orthorhombic SeSn₂Te [Amm2, #38], biaxial ε_∥ = -3%, (001) plane
functional: rev-vdW-DF2
calculated bandgap energy: 0.00 eV

Mo4SSeTe6 [P3m1], -0.8% biaxial strain in the (0001) plane
functional: DFT-HSE06
calculated bandgap energy: 0.61 eV

orthorhombic O₃Sn₂ [Cmcm, #63]
functional: r²SCAN+rVV10
calculated bandgap energy: 1.86 eV

trigonal As₂Mg₄O₉ [P3̄, #147], under an applied pressure of 6 GPa
functional: HSE03
calculated bandgap energy: 2.99 eV

tetragonal Cd₂MgSe₄Zn [I4̄, #82], biaxial ε_∥ = -1.2%, (001) plane
functional: HSE06@PBE
calculated bandgap energy: 1.96 eV

Al₂MgS₄, ultrathin sheet
functional: HSE06@PBE
calculated bandgap energy: 3.18 eV

zinc-blende AlP [F4̄3m, #216], biaxial ε_∥ = +1.5%, (001) plane
functional: GW (G₀W₀@PBEsol)
calculated bandgap energy: 2.14 eV
expt.: unstrained AlP (F-43m): band gap 2.52 eV

monoclinic Ga₂N₃Y [C2/c, #15]
functional: DFT-r2SCAN
calculated bandgap energy: 2.12 eV

tetragonal HfO₉Sr₃Ti₂ [P4/mmm, #123]
functional: r²SCAN0
calculated bandgap energy: 4.26 eV

SnSiF8, sheet
functional: DFT-r2SCAN
calculated bandgap energy: 5.08 eV

hexagonal Al₄PS₃Sb [P6̄m2, #187], at the lattice parameters of Al₄AsPS₃
functional: DFT-PBEsol
calculated bandgap energy: 0.00 eV

hexagonal CoRu₂ [P6₃/mmc, #194]
functional: WC
calculated bandgap energy: 0.00 eV